crystal, symmetry, method, result
tetragonal Li2Ce2O2TeSe, "P4mm, #99", DFT (r2SCAN), shortest Ce–O bond length 2.37 Å; shortest Li–Se bond length 2.56 Å; shortest Li–Te bond length 2.73 Å
orthorhombic TiCu2, "Cmcm, #63", DFT (r2SCAN), distance between nearest copper atoms 2.57 Å; shortest Ti–Cu bond length 2.58 Å
tetragonal Mg3Zn2Sn, "P4/mmm, #123", DFT (r2SCAN), shortest Mg–Zn bond length 2.80 Å; shortest Mg–Sn bond length 3.18 Å
hexagonal ZrCoP, "P63/mmc, #194", DFT (r2SCAN), shortest Co–P bond length 2.15 Å; shortest Zr–Co bond length 2.82 Å